Simulation summary

According to rev-vdW-DF2, K$_{2}$Li$_{2}$HfS$_{4}$ [C2/m, no. 12] (using the K$_{2}$Li$_{2}$HfSe$_{4}$ cell parameters) has a computed band gap of 1.74 eV.
At the M06-SX level, ZnSbAs [P3m1] (-4.5% biaxial strain in the (0001) plane) shows a computed band gap of 0.00 eV.
At the HSE06 level, ScHfNO$_{2}$ [I2$_{1}$2$_{1}$2$_{1}$, no. 24] shows a computed band gap of 3.55 eV.
At the r2SCAN level, HfTiAg10 [I4/mmm] (-0.5% uniaxial strain along [001]) shows a computed band gap of 0.00 eV.